DFT results

| formula | case | theory | remark | result |
|---|---|---|---|---|
| formation of [BF₃(OH)]⁻ and H₂O from [BF₂(OH)₂]⁻ and HF in aqueous media | - | DLPNO-CCSD(T)/CBS//B3LYP-D4 plus ωB97M-V/SMD solvation with no outer waters | not checked against measurements, and ωB97M-V/SMD's mean absolute error on binding constants is 8.1 log units | base-10 logarithm of the equilibrium constant at 25 °C 8.6 |
| binding of H₃PO₄ to [Ge(OH)₄] in water to give [Ge(H₂PO₄)(OH)₃(H₂O)] | ligand, in any protonation state: phosphate | ωB97M-V/SMD//B3LYP-D4 with no outer waters | not checked against measurements, and ωB97M-V/SMD's mean absolute error on binding constants is 8.1 log units | base-10 logarithm of the equilibrium constant at 25 °C -1.5; standard-state reaction Gibbs free energy (25 °C) 8.6 kJ/mol |
| aqueous ligand substitution [MoO₂(OH)₂(H₂O)] + C₃H₆O₃ → [MoO₂(C₃H₅O₃)(OH)(H₂O)] + H₂O | ligand, in any protonation state: L-lactate | DLPNO-CCSD(T)/CBS//B3LYP-D4 plus ωB97M-V/SMD solvation with no outer waters | not checked against measurements, and ωB97M-V/SMD's mean absolute error on binding constants is 8.1 log units | base-10 logarithm of the equilibrium constant at 25 °C 2.5 |
| the aqueous equilibrium [Zr(OH)4(H2O)2] + C3H7NO2 ⇌ [Zr(C3H6NO2)(OH)3(H2O)] + 2 H2O | ligand, in any protonation state: L-alaninate | DLPNO-CCSD(T)/CBS//B3LYP-D4 plus ωB97M-V/SMD solvation with no outer waters | not checked against measurements, and ωB97M-V/SMD's mean absolute error on binding constants is 8.1 log units | base-10 logarithm of the equilibrium constant at 25 °C 7.1 |
| binding of HSO₄⁻ to [Hf(SO₄)(OH)₂(H₂O)₃] in water with uptake of one H⁺ to form [Hf(SO₄)₂(H₂O)₄] and H₂O | ligand, in any protonation state: sulfate | PBE0-D3(BJ)/SMD//B3LYP-D4 with 12 explicit outer waters | not checked against measurements, and ωB97M-V/SMD's mean absolute error on binding constants is 1.8 log units | base-10 logarithm of the equilibrium constant at 25 °C 8.7 |
| solution-phase reaction H₂O₂ + [Hf(OH)₆]²⁻ → H₂O + [Hf(O₂)(OH)₄(H₂O)]²⁻ (solvent: water) | ligand, in any protonation state: peroxide | ωB97M-V/SMD//B3LYP-D4 with 12 explicit outer waters plus a DLPNO-CCSD(T) correction found without them | not checked against measurements, and ωB97M-V/SMD's mean absolute error on binding constants is 1.8 log units; a structure keeps a stray imaginary mode | base-10 logarithm of the equilibrium constant at 25 °C 6.8 |
| formation of [TeO(HO₂)₂(OH)₃]⁻ and H₂O from [TeO(HO₂)(OH)₄]⁻ and H₂O₂ in aqueous media | ligand, in any protonation state: peroxide | r2SCAN-D4/SMD//B3LYP-D4 with no outer waters | not checked against measurements, and ωB97M-V/SMD's mean absolute error on binding constants is 8.1 log units | base-10 logarithm of the equilibrium constant at 25 °C 1.1 |
| reaction [WO₂(OH)₂(H₂O)₂] + C₄H₆O₅ ⇌ [WO(C₄H₄O₅)(OH)₂] + 3 H₂O in aqueous solution | ligand, in any protonation state: L-malate | ωB97M-V/SMD//B3LYP-D4 with no outer waters | not checked against measurements, and ωB97M-V/SMD's mean absolute error on binding constants is 8.1 log units | base-10 logarithm of the equilibrium constant at 25 °C 5.9; standard-state reaction Gibbs free energy (25 °C) -33.4 kJ/mol |
| aqueous equilibrium [NbO(OH)4(H2O)]⁻ + H3PO4 ⇌ [NbO(HPO4)(OH)2(H2O)]⁻ + 2 H2O | ligand, in any protonation state: phosphate | r2SCAN-D4/SMD//B3LYP-D4 with 12 explicit outer waters | not checked against measurements, and ωB97M-V/SMD's mean absolute error on binding constants is 1.8 log units | base-10 logarithm of the equilibrium constant at 25 °C 2.6 |
| reaction [NbO(OH)₃(H₂O)₂] + C₂H₅NO₂ ⇌ [NbO(C₂H₄NO₂)(OH)₂(H₂O)] + 2 H₂O in aqueous solution | ligand, in any protonation state: glycinate | ωB97M-V/SMD//B3LYP-D4 with no outer waters | not checked against measurements, and ωB97M-V/SMD's mean absolute error on binding constants is 8.1 log units | base-10 logarithm of the equilibrium constant at 25 °C 7.3; standard-state reaction Gibbs free energy (25 °C) -41.5 kJ/mol |
| the aqueous equilibrium [Zr(OH)4(H2O)2] + H2PO2⁻ + H⁺ ⇌ [Zr(H2PO2)(OH)3(H2O)2] + H2O | ligand, in any protonation state: hypophosphite | ωB97M-V/SMD//B3LYP-D4 with 12 explicit outer waters | not checked against measurements, and ωB97M-V/SMD's mean absolute error on binding constants is 1.8 log units | base-10 logarithm of the equilibrium constant at 25 °C 10.8; standard-state reaction Gibbs free energy (25 °C) -61.8 kJ/mol |
| reaction [Zr(C₂H₃O₂)(OH)₃(H₂O)₂] + C₂H₄O₂ ⇌ [Zr(C₂H₃O₂)₂(OH)₂(H₂O)] + 2 H₂O in aqueous solution | ligand, in any protonation state: acetate | ωB97M-V/SMD//B3LYP-D4 with 12 explicit outer waters plus a DLPNO-CCSD(T) correction found without them | not checked against measurements, and ωB97M-V/SMD's mean absolute error on binding constants is 1.8 log units | base-10 logarithm of the equilibrium constant at 25 °C 3.7 |
| reaction [Sn(OH)₄(H₂O)₂] + C₃H₄O₄ ⇌ [Sn(C₃H₂O₄)(OH)₂(H₂O)₂] + 2 H₂O in aqueous solution | ligand, in any protonation state: malonate | LC-ωPBE-D3(BJ)/SMD//B3LYP-D4 with no outer waters | not checked against measurements, and ωB97M-V/SMD's mean absolute error on binding constants is 8.1 log units | base-10 logarithm of the equilibrium constant at 25 °C 6.8 |
| the aqueous equilibrium [Hf(OH)4(H2O)2] + C5H8O2 ⇌ [Hf(C5H7O2)(OH)3(H2O)] + 2 H2O | ligand, in any protonation state: acetylacetonate | LC-ωPBE-D3(BJ)/SMD//B3LYP-D4 with no outer waters | not checked against measurements, and ωB97M-V/SMD's mean absolute error on binding constants is 8.1 log units | base-10 logarithm of the equilibrium constant at 25 °C 7.1 |
| aqueous equilibrium [Zr(OH)2(H2O)6]²⁺ + NO3⁻ + H⁺ ⇌ [Zr(NO3)(OH)(H2O)5]²⁺ + 2 H2O | ligand, in any protonation state: nitrate | r2SCAN-D4/SMD//B3LYP-D4 with 12 explicit outer waters | not checked against measurements, and ωB97M-V/SMD's mean absolute error on binding constants is 1.8 log units | base-10 logarithm of the equilibrium constant at 25 °C 2.0 |
| solution-phase reaction HF + [WO₂F₃(OH)]²⁻ → H₂O + [WO₂F₄]²⁻ (solvent: water) | - | ωB97M-V/C-PCM//B3LYP-D4 with no outer waters | not checked against measurements, and ωB97M-V/SMD's mean absolute error on binding constants is 8.1 log units | base-10 logarithm of the equilibrium constant at 25 °C 8.4 |
| binding of C₂H₅NO₂ to [Ge(OH)₄] in water to give [Ge(C₂H₄NO₂)(OH)₃(H₂O)] | ligand, in any protonation state: glycinate | PBE0-D3(BJ)/SMD//B3LYP-D4 with no outer waters | not checked against measurements, and ωB97M-V/SMD's mean absolute error on binding constants is 8.1 log units | base-10 logarithm of the equilibrium constant at 25 °C -3.3 |
| aqueous equilibrium [Sb(OH)3] + H3PO4 + H2O ⇌ [Sb(H2PO4)(OH)2(H2O)2] | ligand, in any protonation state: phosphate | PBE0-D3(BJ)/SMD//B3LYP-D4 with no outer waters | not checked against measurements, and ωB97M-V/SMD's mean absolute error on binding constants is 8.1 log units | base-10 logarithm of the equilibrium constant at 25 °C 2.0 |
| binding of H₂O₂ to [VO(OH)₃] in water to give [VO(O₂)(OH)(H₂O)₂] | ligand, in any protonation state: peroxide | PBE0-D3(BJ)/SMD//B3LYP-D4 with 12 explicit outer waters | not checked against measurements, and ωB97M-V/SMD's mean absolute error on binding constants is 1.8 log units | base-10 logarithm of the equilibrium constant at 25 °C 2.5 |
| aqueous ligand substitution [TiF₃(OH)(H₂O)₂] + HF → [TiF₄(H₂O)₂] + H₂O | - | PBE0-D3(BJ)/SMD//B3LYP-D4 with no outer waters | not checked against measurements, and ωB97M-V/SMD's mean absolute error on binding constants is 8.1 log units | base-10 logarithm of the equilibrium constant at 25 °C 7.0 |
| formation of [WO₂F₃(H₂O)]⁻ and H₂O from [WO₂F₂(OH)(H₂O)]⁻ and HF in aqueous media | - | r2SCAN-D4/SMD//B3LYP-D4 with 12 explicit outer waters | not checked against measurements, and ωB97M-V/SMD's mean absolute error on binding constants is 1.8 log units | base-10 logarithm of the equilibrium constant at 25 °C 1.0 |
| the aqueous equilibrium [Hf(OH)4(H2O)2] + C2H2O4 ⇌ [Hf(C2O4)(OH)2(H2O)3] + H2O | ligand, in any protonation state: oxalate | ωB97M-V/SMD//B3LYP-D4 with 12 explicit outer waters plus a DLPNO-CCSD(T) correction found without them | not checked against measurements, and ωB97M-V/SMD's mean absolute error on binding constants is 1.8 log units | base-10 logarithm of the equilibrium constant at 25 °C 15.6 |
| aqueous ligand substitution [Ti(C₂H₃O₂)(OH)₃(H₂O)] + C₂H₄O₂ → [TiO(C₂H₃O₂)₂(H₂O)₂] + H₂O | ligand, in any protonation state: acetate | ωB97M-V/SMD//B3LYP-D4 with 12 explicit outer waters plus a DLPNO-CCSD(T) correction found without them | not checked against measurements, and ωB97M-V/SMD's mean absolute error on binding constants is 1.8 log units | base-10 logarithm of the equilibrium constant at 25 °C 11.6 |
| solution-phase reaction HF + [HfF₃(OH)₃]²⁻ → H₂O + [HfF₄(OH)₂]²⁻ (solvent: water) | - | ωB97M-V/SMD//B3LYP-D4 with 12 explicit outer waters plus a DLPNO-CCSD(T) correction found without them | not checked against measurements, and ωB97M-V/SMD's mean absolute error on binding constants is 1.8 log units | base-10 logarithm of the equilibrium constant at 25 °C 9.6 |